First-principles data

formula, case, theory, remark, result
bare Co(0001) slab, "C atom (in CH3Al; bonded to 3 H and Al) of reacted AlHMe2 (split into CH3Al (on Co), H (on Co) and CH3 (on Co)), areal coverage of 1.19 per square nanometer", r²SCAN+rVV10, other products may be lower, d(C–H) 1.09 angstrom; d(C–Al) 1.94 angstrom; height above the topmost non-hydrogen atom of the adsorbate-free surface 3.9 angstrom
"fluorinated ZnO(10-10) surface of wurtzite, 11.9 F per nm²", "C atom (bonded to 3 H and Si; one of 3 alike) of intact adsorbed SiMe3Cl, areal coverage of 0.75 per square nanometer", r²SCAN+rVV10, "the surface is metastable, as it has a lower form; at best metastable, as a reacted form is lower; a bond of the surface opens", d(C–H) 1.09 angstrom; d(C–Si) 1.85 angstrom; height above the topmost non-hydrogen atom of the adsorbate-free surface 2.6 angstrom
bare GaN(10-10), "C atom (bonded to 3 H and O) of intact adsorbed MeOH, coverage 1.01 per nm²", r²SCAN+rVV10, "at best metastable, as a reacted form is lower", d(C–H) 1.09 angstrom; d(C–O) 1.45 angstrom; height above the topmost non-hydrogen atom of the adsorbate-free surface 2.5 angstrom
"sphalerite-type ZnS(110) with one H2S for each top-layer Zn, one third of them dissociated into SH and H", "C atom (in C5H16NSi, which has no bond to the surface; bonded to 3 H and Si; one of 3 alike) of reacted SiMe3(NMe2) (turned into C5H16NSi (with H from the slab, with no bond to the surface)), areal coverage of 0.82 per square nanometer", r²SCAN+rVV10, "the surface is metastable, as it has a lower form; other products may be lower", d(C–H) 1.09 angstrom; d(C–Si) 1.85 angstrom; height above the topmost non-hydrogen atom of the adsorbate-free surface 3.7 angstrom
non-crystalline Ta2O5 carrying 4.7 OH per nm² of surface, "C atom (bonded to H and 2 C; one of 5 alike) of intact adsorbed aniline, areal coverage of 0.79 per square nanometer", r²SCAN+rVV10, "one small patch, and a learned potential made the glass; the surface is metastable, as it has a lower form", d(C–H) 1.09 angstrom; C–C bond length 1.39 angstrom; height above the topmost non-hydrogen atom of the adsorbate-free surface -0.7 angstrom
"hydroxylated monoclinic ZrO2(-111), with 4.5 bridging OH per nm²", "C atom (bonded to 2 H, C and I) of intact adsorbed EtI, coverage 0.75 per nm²", r²SCAN+rVV10, -, d(C–H) 1.09 angstrom; C–C bond length 1.51 angstrom; d(C–I) 2.17 angstrom; height above the topmost non-hydrogen atom of the adsorbate-free surface 2.2 angstrom
α-cristobalite SiO2(101) with 4.9 Q³ silanols/nm², "C atom (in a molecule with no bond to the surface; bonded to 3 H and Si; one of 3 alike) of intact adsorbed SiMe3(OH), areal coverage of 0.61 per square nanometer", r²SCAN+rVV10, -, d(C–H) 1.09 angstrom; d(C–Si) 1.86 angstrom; height above the topmost non-hydrogen atom of the adsorbate-free surface 3.5 angstrom
"HfO2 (amorphous, bare surface)", "C atom (bonded to 3 H and O) of intact adsorbed MeOH, areal coverage of 0.84 per square nanometer", r²SCAN+rVV10, "one small patch, and a learned potential made the glass; at best metastable, as a reacted form is lower", d(C–H) 1.09 angstrom; d(C–O) 1.44 angstrom; height above the topmost non-hydrogen atom of the adsorbate-free surface 0.9 angstrom